Relaxed structures from a DFT study of Pd on Ta's site at the ⟨100⟩ edge dislocation in Ta (Im-3m)

They can include metastable forms and reference structures, such as a clean host or a free molecule. Learned potentials proposed many of the starting structures, and made any amorphous part.

The defect in the dipole's cell (PdTa407), relaxed in PBEsol with the first 198 atoms held:
408
Lattice="28.0768 0 0 0.112 27.8346 2.3206 0 0 9.2825" pbc="T T T"
Ta 12.309 1.242 2.318
Ta 5.327 1.472 2.318
Ta 8.729 1.502 2.318
Ta 14.313 3.249 2.318
Ta 3.347 3.497 2.319
Ta 10.697 3.538 2.317
Ta 7.019 3.828 2.317
Ta 16.106 5.436 2.319
Ta 19.435 5.353 2.319
Ta 26.097 5.458 2.318
Ta 1.37 5.593 2.318
Ta 12.763 5.572 2.317
Ta 4.778 5.749 2.321
Ta 9.258 5.774 2.313
Ta 17.836 7.697 2.318
Ta 21.106 7.659 2.319
Ta 24.381 7.711 2.319
Ta 14.589 7.81 2.318
Ta 27.636 7.831 2.318
Ta 2.739 8.019 2.319
Ta 11.427 8.005 2.315
Ta 5.71 8.284 2.317
Ta 8.484 8.375 2.315
Ta 19.503 10.005 2.319
Ta 22.727 10.01 2.32
Ta 16.317 10.117 2.317
Ta 25.921 10.127 2.32
Ta 0.963 10.323 2.319
Ta 13.211 10.316 2.317
Ta 4.005 10.595 2.318
Ta 10.188 10.617 2.316
Ta 7.082 10.804 2.316
Ta 14.852 12.637 2.318
Ta 2.404 12.882 2.318
Ta 11.787 12.89 2.317
Ta 5.515 13.109 2.318
Ta 8.672 13.114 2.316
Ta 3.933 15.4 2.317
Ta 10.266 15.406 2.318
Ta 7.101 15.495 2.317
Ta 5.497 17.825 2.317
Ta 8.721 17.83 2.318
Ta 10.388 20.138 2.319
Ta 7.118 20.176 2.318
Ta 5.461 22.47 2.318
Ta 8.789 22.482 2.318
Ta 10.51 24.734 2.319
Ta 7.131 24.783 2.318
Ta 5.442 27.041 2.318
Ta 8.841 27.06 2.318
Ta 3.553 1.359 4.638
Ta 10.469 1.425 4.638
Ta 7.043 1.525 4.638
Ta 1.551 3.376 4.639
Ta 12.562 3.352 4.638
Ta 5.207 3.688 4.639
Ta 8.789 3.801 4.638
Ta 17.769 5.387 4.64
Ta 24.431 5.407 4.639
Ta 14.436 5.5 4.639
Ta 27.765 5.52 4.638
Ta 11.097 5.629 4.637
Ta 3.053 5.663 4.64
Ta 6.778 5.936 4.645
Ta 16.206 7.748 4.639
Ta 19.47 7.666 4.639
Ta 22.744 7.674 4.64
Ta 26.014 7.767 4.639
Ta 1.161 7.909 4.639
Ta 12.992 7.902 4.637
Ta 4.266 8.111 4.638
Ta 9.918 8.076 4.635
Ta 7.119 8.6 4.637
Ta 17.903 10.046 4.639
Ta 21.115 9.994 4.641
Ta 24.33 10.056 4.641
Ta 14.75 10.207 4.638
Ta 27.495 10.216 4.64
Ta 2.487 10.444 4.639
Ta 11.692 10.442 4.636
Ta 5.509 10.768 4.638
Ta 8.679 10.779 4.637
Ta 0.867 12.76 4.639
Ta 13.315 12.758 4.638
Ta 3.943 13.016 4.638
Ta 10.246 13.026 4.637
Ta 7.096 13.143 4.637
Ta 11.829 15.316 4.639
Ta 5.514 15.464 4.637
Ta 8.687 15.472 4.638
Ta 7.109 17.841 4.638
Ta 10.322 17.789 4.639
Ta 5.48 20.161 4.638
Ta 8.754 20.169 4.639
Ta 7.124 22.491 4.639
Ta 5.441 24.76 4.639
Ta 8.823 24.775 4.639
Ta 10.546 27.007 4.639
Ta 7.143 27.07 4.639
Ta 12.309 1.242 6.959
Ta 5.327 1.472 6.959
Ta 8.729 1.501 6.959
Ta 14.313 3.249 6.96
Ta 3.347 3.497 6.96
Ta 10.697 3.538 6.958
Ta 7.019 3.828 6.959
Ta 16.106 5.436 6.96
Ta 19.435 5.353 6.96
Ta 26.097 5.458 6.959
Ta 1.37 5.593 6.959
Ta 12.763 5.572 6.958
Ta 4.778 5.749 6.962
Ta 9.258 5.774 6.954
Ta 17.836 7.697 6.96
Ta 21.106 7.659 6.961
Ta 24.381 7.711 6.96
Ta 14.589 7.81 6.959
Ta 27.636 7.831 6.959
Ta 2.739 8.019 6.96
Ta 11.427 8.005 6.956
Ta 5.71 8.284 6.958
Ta 8.484 8.375 6.956
Ta 19.503 10.005 6.96
Ta 22.727 10.01 6.962
Ta 16.317 10.117 6.959
Ta 25.921 10.127 6.961
Ta 0.963 10.323 6.96
Ta 13.211 10.316 6.958
Ta 4.005 10.595 6.959
Ta 10.188 10.617 6.957
Ta 7.082 10.804 6.958
Ta 14.852 12.637 6.959
Ta 2.404 12.882 6.959
Ta 11.787 12.89 6.958
Ta 5.515 13.109 6.959
Ta 8.672 13.114 6.957
Ta 3.933 15.4 6.958
Ta 10.266 15.406 6.959
Ta 7.101 15.495 6.958
Ta 5.497 17.825 6.958
Ta 8.721 17.83 6.959
Ta 10.388 20.138 6.96
Ta 7.118 20.176 6.959
Ta 5.461 22.47 6.96
Ta 8.789 22.482 6.959
Ta 10.51 24.734 6.96
Ta 7.131 24.783 6.959
Ta 5.442 27.041 6.959
Ta 8.841 27.06 6.96
Ta 3.553 1.359 9.279
Ta 10.469 1.425 9.279
Ta 7.043 1.525 9.279
Ta 1.551 3.376 9.28
Ta 12.562 3.352 9.279
Ta 5.206 3.688 9.28
Ta 8.789 3.801 9.279
Ta 17.769 5.387 9.281
Ta 24.431 5.407 9.279
Ta 14.436 5.5 9.28
Ta 27.765 5.52 9.279
Ta 11.097 5.629 9.277
Ta 3.053 5.663 9.281
Ta 6.778 5.936 9.285
Ta 16.206 7.748 9.28
Ta 19.47 7.666 9.28
Ta 22.744 7.674 9.281
Ta 26.014 7.767 9.28
Ta 1.161 7.909 9.28
Ta 12.992 7.902 9.277
Ta 4.266 8.111 9.279
Ta 9.918 8.076 9.276
Ta 7.119 8.6 9.277
Ta 17.903 10.046 9.279
Ta 21.115 9.994 9.281
Ta 24.33 10.056 9.282
Ta 14.75 10.207 9.279
Ta 27.495 10.216 9.28
Ta 2.487 10.444 9.28
Ta 11.692 10.442 9.277
Ta 5.509 10.768 9.279
Ta 8.679 10.779 9.277
Ta 0.867 12.76 9.28
Ta 13.315 12.758 9.279
Ta 3.943 13.016 9.279
Ta 10.246 13.026 9.278
Ta 7.096 13.143 9.278
Ta 11.829 15.316 9.28
Ta 5.514 15.464 9.278
Ta 8.687 15.472 9.279
Ta 7.109 17.841 9.278
Ta 10.322 17.789 9.28
Ta 5.48 20.161 9.279
Ta 8.754 20.169 9.28
Ta 7.125 22.491 9.279
Ta 5.441 24.76 9.28
Ta 8.823 24.775 9.28
Ta 10.546 27.007 9.279
Ta 7.143 27.07 9.279
Ta 19.384 0.763 2.318
Ta 22.781 0.793 2.319
Ta 15.968 0.895 2.319
Ta 26.254 0.97 2.319
Ta 1.749 1.22 2.318
Ta 21.087 3.049 2.318
Ta 17.714 3.093 2.318
Ta 24.462 3.126 2.318
Ta 27.888 3.282 2.318
Ta 22.76 5.365 2.318
Ta 21.13 12.349 2.318
Ta 17.965 12.421 2.318
Ta 24.289 12.447 2.319
Ta 27.397 12.646 2.319
Ta 19.56 14.719 2.317
Ta 22.708 14.761 2.314
Ta 16.432 14.916 2.318
Ta 25.799 14.97 2.317
Ta 0.806 15.194 2.319
Ta 13.366 15.194 2.319
Ta 21.139 17.049 2.307
Ta 17.996 17.155 2.316
Ta 24.181 17.29 2.308
Ta 14.985 17.506 2.322
Ta 27.236 17.516 2.317
Ta 2.295 17.7 2.318
Ta 11.899 17.718 2.32
Ta 19.618 19.312 2.318
Ta 22.423 19.623 2.324
Ta 16.748 19.827 2.329
Ta 25.471 19.828 2.319
Ta 0.591 19.993 2.318
Ta 13.627 20.033 2.322
Ta 3.843 20.117 2.318
Ta 19.116 21.969 2.296
Ta 23.521 22.083 2.307
Ta 26.87 22.236 2.32
Ta 15.474 22.28 2.322
Ta 2.134 22.37 2.319
Ta 12.12 22.406 2.319
Ta 21.288 24.018 2.318
Ta 17.614 24.23 2.308
Ta 24.928 24.358 2.311
Ta 0.356 24.562 2.318
Ta 13.921 24.589 2.32
Ta 3.76 24.711 2.319
Ta 19.52 26.292 2.31
Ta 22.926 26.376 2.312
Ta 15.959 26.553 2.32
Ta 26.525 26.648 2.327
Ta 1.993 26.883 2.318
Ta 12.277 26.922 2.318
Ta 17.687 0.808 4.643
Ta 21.077 0.76 4.642
Ta 24.504 0.875 4.634
Ta 14.179 1.041 4.64
Ta 28.034 1.093 4.638
Ta 19.397 3.053 4.641
Ta 22.776 3.079 4.638
Ta 16.021 3.159 4.638
Ta 26.166 3.196 4.636
Ta 21.097 5.344 4.639
Ta 19.544 12.359 4.64
Ta 22.713 12.379 4.641
Ta 16.398 12.512 4.639
Ta 25.85 12.538 4.64
Ta 21.135 14.701 4.64
Ta 17.987 14.788 4.641
Ta 24.263 14.848 4.64
Ta 14.902 15.067 4.64
Ta 27.338 15.083 4.64
Ta 2.358 15.307 4.639
Ta 19.543 17.053 4.64
Ta 22.68 17.122 4.64
Ta 16.504 17.361 4.64
Ta 25.699 17.409 4.639
Ta 0.713 17.615 4.639
Ta 13.457 17.626 4.639
Ta 3.891 17.774 4.637
Ta 21.028 19.327 4.64
Ta 18.236 19.704 4.642
Ta 23.923 19.75 4.64
Ta 15.214 19.927 4.641
Ta 27.055 19.923 4.639
Ta 2.211 20.057 4.638
Ta 12.015 20.096 4.639
Ta 21.649 21.949 4.64
Ta 17.19 22.212 4.642
Ta 25.197 22.167 4.639
Ta 0.468 22.307 4.64
Ta 13.8 22.344 4.639
Ta 3.795 22.423 4.639
Ta 10.454 22.453 4.638
Ta 19.515 24.015 4.639
Ta 23.095 24.188 4.639
Ta 15.706 24.467 4.639
Ta 26.695 24.467 4.639
Ta 2.068 24.643 4.639
Ta 12.21 24.673 4.639
Ta 21.196 26.323 4.639
Ta 17.793 26.372 4.639
Ta 24.71 26.505 4.64
Ta 0.228 26.763 4.639
Ta 14.084 26.768 4.638
Ta 3.73 26.979 4.638
Ta 19.376 0.762 6.959
Ta 22.787 0.82 6.96
Ta 15.966 0.894 6.959
Ta 26.262 0.984 6.96
Ta 1.75 1.221 6.959
Ta 21.088 3.047 6.96
Ta 17.709 3.095 6.959
Ta 24.464 3.131 6.959
Ta 27.889 3.283 6.96
Ta 22.761 5.368 6.959
Ta 21.13 12.349 6.964
Ta 17.965 12.421 6.961
Ta 24.288 12.447 6.962
Ta 27.397 12.646 6.961
Ta 19.56 14.719 6.964
Ta 22.709 14.761 6.966
Ta 16.431 14.916 6.962
Ta 25.8 14.97 6.963
Ta 0.806 15.194 6.959
Ta 13.366 15.194 6.959
Ta 21.139 17.049 6.974
Ta 17.995 17.154 6.964
Ta 24.181 17.29 6.97
Ta 14.985 17.506 6.959
Ta 27.236 17.516 6.962
Ta 2.295 17.7 6.957
Ta 11.899 17.717 6.959
Ta 19.616 19.312 6.964
Ta 22.422 19.623 6.956
Ta 16.748 19.827 6.955
Ta 25.471 19.829 6.96
Ta 0.591 19.993 6.96
Ta 13.627 20.032 6.958
Ta 3.844 20.116 6.958
Ta 19.118 21.968 6.997
Ta 23.52 22.084 6.971
Ta 26.87 22.236 6.959
Ta 15.474 22.28 6.959
Ta 2.134 22.371 6.96
Ta 12.12 22.406 6.958
Ta 21.288 24.019 6.962
Ta 17.615 24.23 6.971
Ta 24.929 24.359 6.966
Ta 0.356 24.562 6.961
Ta 13.921 24.589 6.957
Ta 3.76 24.711 6.959
Ta 19.521 26.292 6.967
Ta 22.927 26.376 6.967
Ta 15.959 26.553 6.958
Ta 26.525 26.648 6.953
Ta 1.992 26.882 6.958
Ta 12.277 26.922 6.958
Ta 17.687 0.807 9.276
Ta 21.077 0.76 9.277
Ta 24.504 0.875 9.287
Ta 14.179 1.041 9.28
Ta 28.034 1.093 9.282
Ta 19.397 3.052 9.279
Ta 22.776 3.079 9.28
Ta 16.022 3.158 9.28
Ta 26.167 3.196 9.282
Ta 21.097 5.344 9.28
Ta 19.545 12.363 9.281
Ta 22.714 12.385 9.282
Ta 16.399 12.512 9.28
Ta 25.85 12.538 9.281
Ta 21.133 14.721 9.281
Ta 17.989 14.793 9.282
Ta 24.262 14.859 9.281
Ta 14.899 15.06 9.281
Ta 27.342 15.079 9.28
Ta 2.359 15.307 9.28
Ta 19.554 17.093 9.281
Ta 22.653 17.184 9.28
Ta 16.495 17.342 9.282
Ta 25.703 17.4 9.281
Ta 0.717 17.617 9.28
Ta 13.454 17.626 9.281
Ta 3.892 17.774 9.278
Ta 20.967 19.565 9.28
Ta 18.191 19.663 9.283
Ta 23.928 19.734 9.281
Ta 15.206 19.921 9.282
Ta 27.061 19.917 9.28
Ta 2.214 20.058 9.28
Ta 12.017 20.097 9.28
Pd 21.846 22.005 9.279
Ta 17.151 22.192 9.283
Ta 25.239 22.168 9.28
Ta 0.478 22.309 9.281
Ta 13.797 22.342 9.28
Ta 3.793 22.423 9.28
Ta 10.456 22.454 9.279
Ta 19.539 23.943 9.281
Ta 23.178 24.296 9.281
Ta 15.688 24.468 9.28
Ta 26.696 24.477 9.281
Ta 2.07 24.646 9.28
Ta 12.209 24.673 9.28
Ta 21.209 26.295 9.28
Ta 17.786 26.358 9.279
Ta 24.746 26.548 9.282
Ta 0.227 26.768 9.28
Ta 14.081 26.767 9.279
Ta 3.729 26.979 9.279

The defect in the dipole's cell (PdTa407), relaxed in PBEsol with the first 194 atoms held:
408
Lattice="28.0768 0 0 0.112 27.8346 2.3206 0 0 9.2825" pbc="T T T"
Ta 19.383 0.775 2.318
Ta 22.782 0.793 2.319
Ta 15.951 0.914 2.319
Ta 26.24 0.953 2.319
Ta 17.715 3.101 2.318
Ta 21.093 3.052 2.319
Ta 24.468 3.122 2.318
Ta 14.313 3.249 2.318
Ta 27.883 3.274 2.318
Ta 3.347 3.497 2.319
Ta 10.697 3.538 2.317
Ta 7.019 3.828 2.317
Ta 16.106 5.436 2.319
Ta 19.435 5.353 2.319
Ta 22.764 5.365 2.319
Ta 26.097 5.458 2.318
Ta 1.37 5.593 2.318
Ta 12.763 5.572 2.317
Ta 4.778 5.749 2.321
Ta 9.258 5.774 2.313
Ta 17.836 7.697 2.318
Ta 21.106 7.659 2.319
Ta 24.381 7.711 2.319
Ta 14.589 7.81 2.318
Ta 27.636 7.831 2.318
Ta 2.739 8.019 2.319
Ta 11.427 8.005 2.315
Ta 5.71 8.284 2.317
Ta 8.484 8.375 2.315
Ta 19.503 10.005 2.319
Ta 22.727 10.01 2.32
Ta 16.317 10.117 2.317
Ta 25.921 10.127 2.32
Ta 0.963 10.323 2.319
Ta 13.211 10.316 2.317
Ta 21.123 12.34 2.32
Ta 17.958 12.429 2.319
Ta 24.292 12.435 2.32
Ta 19.552 14.721 2.321
Ta 22.71 14.726 2.319
Ta 21.143 17.031 2.32
Ta 19.74 19.46 2.322
Ta 22.514 19.551 2.32
Ta 18.967 22.061 2.325
Ta 23.446 22.086 2.318
Ta 21.206 24.007 2.319
Ta 19.495 26.333 2.319
Ta 22.897 26.362 2.319
Ta 17.678 0.828 4.639
Ta 21.081 0.765 4.639
Ta 24.498 0.855 4.64
Ta 19.401 3.06 4.639
Ta 22.783 3.075 4.639
Ta 16.023 3.164 4.639
Ta 26.164 3.188 4.639
Ta 1.551 3.376 4.639
Ta 12.562 3.352 4.638
Ta 5.207 3.688 4.639
Ta 8.789 3.801 4.638
Ta 21.1 5.344 4.639
Ta 17.769 5.387 4.64
Ta 24.431 5.407 4.639
Ta 14.436 5.5 4.639
Ta 27.765 5.52 4.638
Ta 11.097 5.629 4.637
Ta 3.053 5.663 4.64
Ta 6.778 5.936 4.645
Ta 16.206 7.748 4.639
Ta 19.47 7.666 4.639
Ta 22.744 7.674 4.64
Ta 26.014 7.767 4.639
Ta 1.161 7.909 4.639
Ta 12.992 7.902 4.637
Ta 4.266 8.111 4.638
Ta 9.918 8.076 4.635
Ta 7.119 8.6 4.637
Ta 17.903 10.046 4.639
Ta 21.115 9.994 4.641
Ta 24.33 10.056 4.641
Ta 14.75 10.207 4.638
Ta 27.495 10.216 4.64
Ta 19.537 12.363 4.64
Ta 22.71 12.371 4.641
Ta 16.396 12.52 4.639
Ta 25.858 12.526 4.64
Ta 21.129 14.691 4.641
Ta 17.979 14.809 4.641
Ta 24.281 14.818 4.64
Ta 19.545 17.056 4.641
Ta 22.715 17.067 4.64
Ta 21.105 19.235 4.641
Ta 21.446 21.899 4.638
Ta 19.435 24.034 4.64
Ta 23.018 24.146 4.639
Ta 21.181 26.31 4.64
Ta 17.755 26.41 4.64
Ta 24.671 26.476 4.64
Ta 19.383 0.775 6.96
Ta 22.782 0.793 6.96
Ta 15.951 0.914 6.96
Ta 26.24 0.953 6.96
Ta 17.715 3.101 6.96
Ta 21.093 3.052 6.96
Ta 24.468 3.122 6.959
Ta 14.313 3.249 6.96
Ta 27.883 3.274 6.959
Ta 3.347 3.497 6.96
Ta 10.697 3.538 6.958
Ta 7.019 3.828 6.959
Ta 16.106 5.436 6.96
Ta 19.435 5.353 6.96
Ta 22.764 5.365 6.96
Ta 26.097 5.458 6.959
Ta 1.37 5.593 6.959
Ta 12.763 5.572 6.958
Ta 4.778 5.749 6.962
Ta 9.258 5.774 6.954
Ta 17.836 7.697 6.96
Ta 21.106 7.659 6.961
Ta 24.381 7.711 6.96
Ta 14.589 7.81 6.959
Ta 27.636 7.831 6.959
Ta 2.739 8.019 6.96
Ta 11.427 8.005 6.956
Ta 5.71 8.284 6.958
Ta 8.484 8.375 6.956
Ta 19.503 10.005 6.96
Ta 22.727 10.01 6.962
Ta 16.317 10.117 6.959
Ta 25.921 10.127 6.961
Ta 0.963 10.323 6.96
Ta 13.211 10.316 6.958
Ta 21.123 12.34 6.962
Ta 17.958 12.429 6.96
Ta 24.292 12.435 6.961
Ta 19.552 14.721 6.962
Ta 22.71 14.726 6.961
Ta 21.143 17.031 6.961
Ta 19.741 19.461 6.963
Ta 22.515 19.551 6.961
Ta 18.966 22.062 6.966
Ta 23.446 22.086 6.959
Ta 21.206 24.007 6.961
Ta 19.495 26.333 6.96
Ta 22.897 26.362 6.96
Ta 17.678 0.828 9.28
Ta 21.081 0.765 9.28
Ta 24.498 0.855 9.281
Ta 19.401 3.06 9.28
Ta 22.783 3.075 9.28
Ta 16.023 3.164 9.28
Ta 26.164 3.188 9.28
Ta 1.551 3.376 9.28
Ta 12.562 3.352 9.279
Ta 5.206 3.688 9.28
Ta 8.789 3.801 9.279
Ta 21.1 5.343 9.28
Ta 17.769 5.387 9.281
Ta 24.431 5.407 9.279
Ta 14.436 5.5 9.28
Ta 27.765 5.52 9.279
Ta 11.097 5.629 9.277
Ta 3.053 5.663 9.281
Ta 6.778 5.936 9.285
Ta 16.206 7.748 9.28
Ta 19.47 7.666 9.28
Ta 22.744 7.674 9.281
Ta 26.014 7.767 9.28
Ta 1.161 7.909 9.28
Ta 12.992 7.902 9.277
Ta 4.266 8.111 9.279
Ta 9.918 8.076 9.276
Ta 7.119 8.6 9.277
Ta 17.903 10.046 9.279
Ta 21.115 9.994 9.281
Ta 24.33 10.056 9.282
Ta 14.75 10.207 9.279
Ta 27.495 10.216 9.28
Ta 19.537 12.363 9.281
Ta 22.71 12.371 9.282
Ta 16.395 12.52 9.279
Ta 25.858 12.526 9.28
Ta 21.129 14.691 9.282
Ta 17.979 14.809 9.282
Ta 24.282 14.818 9.281
Ta 19.545 17.056 9.282
Ta 22.715 17.067 9.281
Ta 21.105 19.235 9.282
Ta 21.447 21.899 9.277
Ta 19.435 24.034 9.281
Ta 23.018 24.146 9.28
Ta 21.181 26.31 9.28
Ta 17.755 26.41 9.281
Ta 24.671 26.476 9.281
Ta 1.74 1.214 2.317
Ta 12.309 1.242 2.317
Ta 5.327 1.471 2.319
Ta 8.73 1.5 2.319
Ta 4.004 10.597 2.318
Ta 10.188 10.619 2.316
Ta 7.081 10.803 2.317
Ta 14.85 12.639 2.318
Ta 27.405 12.643 2.319
Ta 2.404 12.885 2.318
Ta 11.786 12.893 2.317
Ta 5.513 13.107 2.317
Ta 8.673 13.113 2.316
Ta 16.437 14.946 2.319
Ta 25.821 14.953 2.319
Ta 0.823 15.198 2.319
Ta 13.37 15.201 2.318
Ta 3.937 15.404 2.317
Ta 10.261 15.411 2.317
Ta 7.101 15.48 2.316
Ta 18.035 17.218 2.32
Ta 24.221 17.24 2.319
Ta 15.011 17.52 2.319
Ta 27.264 17.513 2.318
Ta 2.306 17.709 2.318
Ta 11.905 17.719 2.319
Ta 5.505 17.833 2.317
Ta 8.712 17.837 2.317
Ta 16.794 19.83 2.322
Ta 25.489 19.817 2.319
Ta 0.596 20.004 2.319
Ta 13.628 20.024 2.319
Ta 3.85 20.122 2.318
Ta 10.382 20.135 2.317
Ta 7.118 20.171 2.317
Ta 26.859 22.241 2.319
Ta 15.454 22.262 2.319
Ta 2.136 22.375 2.319
Ta 12.108 22.395 2.317
Ta 5.469 22.46 2.318
Ta 8.781 22.47 2.317
Ta 17.525 24.296 2.319
Ta 24.879 24.337 2.318
Ta 0.347 24.557 2.318
Ta 13.904 24.582 2.318
Ta 3.763 24.709 2.318
Ta 10.503 24.729 2.318
Ta 7.132 24.8 2.317
Ta 15.912 26.591 2.319
Ta 26.487 26.618 2.319
Ta 1.987 26.878 2.317
Ta 12.271 26.917 2.317
Ta 5.442 27.04 2.317
Ta 8.84 27.059 2.318
Ta 14.16 1.057 4.639
Ta 28.018 1.077 4.639
Ta 3.551 1.357 4.639
Ta 10.472 1.423 4.638
Ta 7.042 1.52 4.638
Ta 2.487 10.445 4.64
Ta 11.693 10.443 4.637
Ta 5.509 10.769 4.639
Ta 8.679 10.779 4.638
Ta 0.868 12.762 4.639
Ta 13.314 12.76 4.638
Ta 3.944 13.021 4.639
Ta 10.245 13.031 4.637
Ta 7.095 13.146 4.636
Ta 14.908 15.079 4.639
Ta 27.359 15.076 4.639
Ta 2.369 15.314 4.637
Ta 11.827 15.32 4.637
Ta 5.516 15.471 4.64
Ta 8.684 15.478 4.642
Ta 16.532 17.394 4.641
Ta 25.737 17.391 4.638
Ta 0.733 17.621 4.64
Ta 13.471 17.63 4.64
Ta 3.907 17.785 4.641
Ta 7.108 17.832 4.627
Ta 10.308 17.795 4.643
Ta 23.957 19.725 4.639
Ta 18.306 19.761 4.642
Ta 15.23 19.934 4.641
Ta 27.065 19.926 4.64
Ta 2.226 20.067 4.643
Ta 12.002 20.085 4.642
Ta 5.48 20.155 4.632
Ta 8.753 20.163 4.632
Ta 17.125 22.208 4.641
Ta 25.173 22.172 4.638
Ta 0.467 22.312 4.641
Ta 13.78 22.331 4.64
Ta 3.811 22.419 4.644
Ta 10.438 22.439 4.641
Ta 7.125 22.493 4.631
Ta 15.657 24.482 4.639
Ta 26.677 24.457 4.638
Ta 2.066 24.641 4.639
Ta 5.449 24.748 4.644
Ta 12.195 24.665 4.639
Ta 8.816 24.763 4.644
Ta 0.21 26.754 4.639
Ta 14.06 26.775 4.639
Ta 3.729 26.975 4.637
Ta 10.543 27.002 4.637
Ta 7.143 27.066 4.638
Ta 1.74 1.214 6.96
Ta 12.308 1.242 6.959
Ta 5.327 1.471 6.958
Ta 8.73 1.5 6.957
Ta 4.003 10.598 6.959
Ta 10.189 10.619 6.958
Ta 7.082 10.805 6.958
Ta 14.851 12.638 6.959
Ta 27.404 12.641 6.96
Ta 2.405 12.887 6.96
Ta 11.785 12.896 6.958
Ta 5.516 13.113 6.959
Ta 8.67 13.118 6.957
Ta 16.437 14.946 6.961
Ta 25.821 14.953 6.96
Ta 0.824 15.201 6.96
Ta 13.37 15.205 6.96
Ta 3.934 15.405 6.958
Ta 10.264 15.413 6.959
Ta 7.101 15.504 6.957
Ta 18.036 17.218 6.961
Ta 24.22 17.239 6.96
Ta 15.012 17.521 6.96
Ta 27.262 17.513 6.96
Ta 2.311 17.716 6.959
Ta 11.899 17.726 6.96
Ta 5.495 17.819 6.958
Ta 8.72 17.823 6.957
Ta 16.796 19.831 6.963
Ta 25.487 19.817 6.96
Ta 0.581 20.004 6.96
Ta 13.643 20.026 6.96
Ta 3.84 20.119 6.959
Ta 10.392 20.132 6.958
Pd 7.117 20.169 6.958
Ta 26.857 22.241 6.96
Ta 15.457 22.263 6.961
Ta 2.143 22.372 6.96
Ta 12.103 22.393 6.959
Ta 5.462 22.47 6.959
Ta 8.789 22.482 6.959
Ta 17.525 24.297 6.961
Ta 24.879 24.336 6.959
Ta 0.346 24.557 6.96
Ta 13.906 24.582 6.959
Ta 3.763 24.708 6.959
Ta 10.503 24.729 6.959
Ta 7.132 24.767 6.959
Ta 15.914 26.592 6.96
Ta 26.486 26.618 6.96
Ta 1.986 26.878 6.958
Ta 12.271 26.917 6.958
Ta 5.443 27.04 6.958
Ta 8.84 27.059 6.959
Ta 14.161 1.058 9.28
Ta 28.017 1.078 9.281
Ta 3.554 1.356 9.28
Ta 10.469 1.423 9.279
Ta 7.043 1.525 9.279
Ta 2.487 10.445 9.281
Ta 11.693 10.443 9.277
Ta 5.509 10.769 9.278
Ta 8.679 10.779 9.277
Ta 0.867 12.762 9.28
Ta 13.314 12.761 9.279
Ta 3.944 13.021 9.279
Ta 10.245 13.031 9.278
Ta 7.096 13.146 9.28
Ta 14.908 15.079 9.28
Ta 27.359 15.077 9.281
Ta 2.369 15.314 9.281
Ta 11.827 15.32 9.281
Ta 5.516 15.471 9.274
Ta 8.684 15.479 9.275
Ta 16.532 17.394 9.283
Ta 25.737 17.391 9.281
Ta 0.733 17.621 9.279
Ta 13.471 17.63 9.279
Ta 3.907 17.785 9.275
Ta 7.108 17.832 9.288
Ta 10.308 17.795 9.275
Ta 23.958 19.725 9.281
Ta 18.307 19.76 9.284
Ta 15.23 19.934 9.282
Ta 27.064 19.926 9.281
Ta 2.226 20.068 9.276
Ta 12.002 20.084 9.275
Ta 5.48 20.154 9.285
Ta 8.753 20.163 9.284
Ta 17.125 22.207 9.283
Ta 25.173 22.172 9.281
Ta 0.467 22.312 9.28
Ta 13.781 22.331 9.278
Ta 3.811 22.419 9.276
Ta 10.439 22.439 9.275
Ta 7.125 22.493 9.287
Ta 15.657 24.482 9.281
Ta 26.677 24.457 9.28
Ta 2.066 24.642 9.28
Ta 5.449 24.748 9.274
Ta 12.196 24.665 9.279
Ta 8.817 24.763 9.274
Ta 0.21 26.754 9.279
Ta 14.06 26.775 9.279
Ta 3.729 26.975 9.28
Ta 10.543 27.002 9.28
Ta 7.143 27.066 9.28
